Within r2SCAN, Sc5Pt3 (P63/mcm, no. 193) is found to have a heat of formation of -1.09 eV atom⁻¹.

rocksalt scandium monosulfide (Fm-3m, no. 225) was studied in r2SCAN, where its heat of formation equals -2.11 eV atom⁻¹. Measurements on it find a formation enthalpy of -413 kJ/mol (NaCl type, 298 K).

Fe8Co2Si (C2/m, no. 12) was studied in r2SCAN, where its heat of formation equals -0.12 eV atom⁻¹.

Within r2SCAN+rVV10, Cd4Te3S (Pmm2, no. 25) is found to have a heat of formation of -0.56 eV atom⁻¹.

β-tantalum oxynitride was studied in optB86b-vdW, where its heat of formation equals -2.12 eV atom⁻¹.

TaVW (Imma, no. 74) was studied in r2SCAN, where its heat of formation equals -0.14 eV atom⁻¹.

Within r2SCAN0, BiAl(BO3)2 (C2, no. 5) is found to have a heat of formation of -2.48 eV atom⁻¹.

Cu4SnGe (Cmcm, no. 63) was studied in PBEsol, where its heat of formation equals -0.02 eV atom⁻¹.

GeAs4Te7 (P-3m1) was studied in r2SCAN+D4, where its heat of formation equals 0.01 eV atom⁻¹.

Within r2SCAN+rVV10, Ti2ReHg (Fm-3m, no. 225) is found to have a heat of formation of -0.17 eV atom⁻¹.

Within r2SCANh, RaSr3Ti4O12 (I4mm, no. 107) is found to have a heat of formation of -3.42 eV atom⁻¹.

Within r2SCAN, Er3RhZn2 (P-3m1, no. 164) is found to have a heat of formation of -0.61 eV atom⁻¹.

beta-lanthanum scandium borate was studied in r2SCAN, where its heat of formation equals -3.30 eV atom⁻¹.

Within HSE06, SbO(PO4) (C2/c, no. 15) is found to have a heat of formation of -1.83 eV atom⁻¹.

Within r2SCAN, TiMo(PO4)3 (R3c, no. 161) is found to have a heat of formation of -2.48 eV atom⁻¹.

chalcopyrite ZnSnP2 (I-42d) was studied in HSE06+D3, where its heat of formation equals -0.24 eV atom⁻¹. As measured, it has a formation enthalpy of -86.6 kJ/mol.

Ho3WB7 (Cmcm) was studied in r2SCAN, where its heat of formation equals -0.68 eV atom⁻¹.

Zr6Fe16Si7 (I4/mmm, no. 139) was studied in r2SCAN, where its heat of formation equals -0.41 eV atom⁻¹.

Within r2SCAN, Fe3Ni5 (Cmmm, no. 65) is found to have a heat of formation of -0.10 eV atom⁻¹.

Ba3V2O7 (I4/mmm) was studied in HSE06, where its heat of formation equals -2.82 eV atom⁻¹.

Sr2MgP2 (Cmc21, no. 36) was studied in HSEsol, where its heat of formation equals -1.17 eV atom⁻¹.

Within r2SCAN, C40 niobium disilicide is found to have a heat of formation of -0.53 eV atom⁻¹. In the lab, it shows a formation enthalpy of -32.1 kcal/mol (298 K).

Within r2SCAN, L12 ZrIr3 (Pm-3m, no. 221) is found to have a heat of formation of -0.82 eV atom⁻¹.

TiNb3O6 (R-3, no. 148) was studied in r2SCAN, where its heat of formation equals -2.79 eV atom⁻¹.

Within HSEsol, magnesium tetraphosphide (P21/c, no. 14) is found to have a heat of formation of -0.38 eV atom⁻¹.

Within PBEsol, Ti3Si (P42/n, no. 86) is found to have a heat of formation of -0.53 eV atom⁻¹.

Within r2SCAN, Sc3HfO4 (Cmmm, no. 65) is found to have a heat of formation of -2.87 eV atom⁻¹.

In2AsS (P4/mmm) was studied in r2SCAN, where its heat of formation equals -0.44 eV atom⁻¹.

Within r2SCAN+rVV10, InTeBr (P21/c, no. 14) is found to have a heat of formation of -0.69 eV atom⁻¹.

Within r2SCAN, AgZn3InS5 (P1) is found to have a heat of formation of -0.81 eV atom⁻¹.

Within PBEsol, Cu5Ge (R32, no. 155) is found to have a heat of formation of -0.03 eV atom⁻¹.

Within r2SCAN+U, Cs3Mn3V4O16 (P-1) is found to have a heat of formation of -2.33 eV atom⁻¹.